DFT results

[r2SCAN meta-GGA] intermetallic ZnIn₄Sn (P2₁/c, monoclinic): N(EF) with SOC = 0.40 per eV per atom
[r2SCAN meta-GGA] intermetallic Pd₄Bi₃ (I4/mmm, tetragonal): N(EF) with SOC = 0.33 per eV per atom
[r2SCAN meta-GGA] Cu3AuAl2 (I41/amd): N(EF) with SOC = 0.19 per eV per atom
[r2SCAN+U+rVV10] manganese protactinium bromide (MnPa₆Br₁₅) (Im-3m, cubic): N(EF) with SOC = 0.54 per eV per atom
[r2SCAN meta-GGA] YPt2In5 (Immm): N(EF) with SOC = 0.36 per eV per atom
[r2SCAN+rVV10] V₃O₂Te₄ (C2/m, monoclinic): N(EF) with SOC = 0.49 per eV per atom
[r2SCAN+rVV10] ordered Mg₀.₂Hg₀.₈Se (P3m1, trigonal): N(EF) with SOC = 0.00 per eV per atom
[r2SCAN meta-GGA] Ca2ZrPt7P3 (I-4m2): N(EF) with SOC = 0.35 per eV per atom, cohesive energy Ec including the spin-orbit interaction = 5.39 eV per atom
[r2SCAN meta-GGA] intermetallic Co₂AgSn₄ (R-3m, rhombohedral): N(EF) with SOC = 0.50 per eV per atom
[r2SCAN meta-GGA] protactinium plutonium oxide (Pa₃Pu₂O₉) (I-4m2, tetragonal): N(EF) with SOC = 0.73 per eV per atom
[r2SCAN+rVV10] Sn₂Ba₂As₂P (C2/m, monoclinic): N(EF) with SOC = 0.17 per eV per atom
[r2SCAN meta-GGA] intermetallic Ta₂VSn (Ama2, orthorhombic): N(EF) with SOC = 0.95 per eV per atom